First-principles data

DFT (LDA) gives 4-layer WSe₂ with AbA CaC AcA CaC stacking (stacking sequence read from the bottom up, capital letters denote anions) (remark: not checked against measurements) a VBM relative to the vacuum level above of -5.078 eV and an E_CBM w.r.t. the vacuum above the top surface of -4.089 eV. DFT (LDA) predicts that 4-layer MoS₂ with AbA BcB CaC AbA stacking (stacking sequence read from the bottom up, capital letters denote anions) (remark: not checked against measurements) has a VBM relative to the vacuum level above of -5.537 eV and an E_CBM w.r.t. the vacuum above the top surface of -4.717 eV. rev-vdW-DF2 with spin-orbit coupling predicts that a 4-layer stack of WS2 in AbA CaC AcA CaC stacking (sites lettered from the bottom, anions in capitals) (remark: not checked against measurements) has a valence band maximum at the Γ point with respect to the top-surface vacuum level of -5.378 eV, a share of the VBM partial charge density in layer 1 from the bottom of 15 %, a share of the VBM partial charge density in layer 2 from the bottom of 42 %, a share of the VBM partial charge density in layer 3 from the bottom of 35 %, a share of the VBM partial charge density in layer 4 from the bottom of 8 % and a conduction band edge at a fraction 0.53 of the path from Γ to K with respect to the vacuum level above the slab of -4.341 eV. PBEsol with spin-orbit coupling predicts that single-layer In₂S₃ with an α-In₂Se₃-type structure (relaxed from a polar start, fourfold metal below and sixfold above) (remark: not checked against measurements; another form is lower than the polar one) has a VB maximum at 0.29 of the Γ-to-M segment (upper vacuum level set to zero) of -7.021 eV and a conduction band edge at Γ with respect to the vacuum level above the slab of -5.844 eV. rev-vdW-DF2 predicts that the MoSSe/MoSe₂ van der Waals bilayer (AbA BcB, upper layer ordered Se-Mo-S from the interface) (stacking order: bottom → top, anions: uppercase, in-plane lattices: strained to match) (remark: not checked against measurements) has a VBM relative to the vacuum level above of -6.062 eV and an E_CBM w.r.t. the vacuum above the top surface of -4.898 eV. optB86b-vdW predicts that a 3-layer stack of α-In2Se3 (fourfold side down) in AbBcA CbBaC AbBcA stacking (stacking sequence read from the bottom up, capital letters denote anions) (remark: not checked against measurements; rough, as the gap is nearly or fully closed) has a VBM relative to the vacuum level above of -6.442 eV and an E_CBM w.r.t. the vacuum above the top surface of -6.520 eV. r2SCAN+rVV10 predicts that a parallel bilayer of CdI2-type ZnCl2 on H-MoTe2 in AbA BcA stacking (stacking order: bottom → top, anions: uppercase, in-plane lattices: strained to match) (remark: not checked against measurements) has a vacuum-aligned VBM at K (upper-side vacuum) of -4.951 eV, a share of the VBM partial charge density in layer 1 from the bottom of 100 %, a share of the VBM partial charge density in layer 2 from the bottom of 0.00 %, a CB edge position (K point) vs. top vacuum level of -3.750 eV, a fraction of the CBM probability density in layer 1 from the bottom of 100 % and a fraction of the CBM probability density in layer 2 from the bottom of 0.00 %. rev-vdW-DF2 gives an Ab Bc-stacked BN bilayer at 0° twist (biaxial strain of +2%, stacking sequence read from the bottom up, capital letters denote anions) (remark: not checked against measurements) a VBM relative to the vacuum level above of -5.964 eV and an E_CBM w.r.t. the vacuum above the top surface of -1.632 eV. HSE06 on r2SCAN+rVV10 geometries gives an anti-aligned PtS₂-on-HfS₂ bilayer in the AbC BaC registry (stacking order: bottom → top, anions: uppercase, in-plane lattices: strained to match) (remark: not checked against measurements) a vacuum-aligned VBM (upper-side vacuum as zero, at 0.27 of the Γ-to-K path) of -6.891 eV, a share of the VBM partial charge density in layer 1 from the bottom of 22 %, a share of the VBM partial charge density in layer 2 from the bottom of 78 %, a conduction band minimum at M relative to the top vacuum level of -5.159 eV, a fraction of the CBM probability density in layer 1 from the bottom of 99 % and a fraction of the CBM probability density in layer 2 from the bottom of 1 %. rev-vdW-DF2 with spin-orbit coupling gives monolayer WSe₂ capped with one WSSe layer (Se-W-S, S facing up) in AbA BaB stacking order (stacking order: bottom → top, anions: uppercase, in-plane lattices: strained to match) (remark: not checked against measurements) a vacuum-aligned VBM at K (upper-side vacuum) of -5.773 eV, a share of the VBM partial charge density in layer 1 from the bottom of 98 %, a share of the VBM partial charge density in layer 2 from the bottom of 2 %, a conduction band edge at a fraction 0.55 of the path from Γ to K with respect to the vacuum level above the slab of -4.649 eV, a fraction of the CBM probability density in layer 1 from the bottom of 77 % and a fraction of the CBM probability density in layer 2 from the bottom of 23 %. rev-vdW-DF2 with spin-orbit coupling predicts that a PtS₂/α-In₂Se₃ heterostructure (monolayer on polar monolayer) (2×2/√3×√3 interface, twist θ = 30°, polar sheet strained to commensurability, its P toward PtS₂, contact on its CN = 4 side) (remark: not checked against measurements) has a valence band maximum relative to the vacuum above (at Γ in the supercell's folded zone) of -5.487 eV, a share of the VBM partial charge density in layer 1 from the bottom of 100 %, a share of the VBM partial charge density in layer 2 from the bottom of 0.00 %, a conduction band minimum relative to the vacuum above (at 0.92 of the way from Γ to M in the supercell's folded zone) of -4.793 eV, a fraction of the CBM probability density in layer 1 from the bottom of 2 % and a fraction of the CBM probability density in layer 2 from the bottom of 98 %. HSE06 on r2SCAN+rVV10 geometries gives a 4-layer stack of H-MoTe2 in AbA CaC AbA BcB stacking (stacking sequence read from the bottom up, capital letters denote anions) (remark: not checked against measurements) a vacuum-aligned VBM at K (upper-side vacuum) of -5.209 eV, a share of the VBM partial charge density in layer 1 from the bottom of 0.00 %, a share of the VBM partial charge density in layer 2 from the bottom of 0.00 %, a share of the VBM partial charge density in layer 3 from the bottom of 1 %, a share of the VBM partial charge density in layer 4 from the bottom of 99 % and a conduction band edge at a fraction 0.60 of the path from Γ to K with respect to the vacuum level above the slab of -3.854 eV.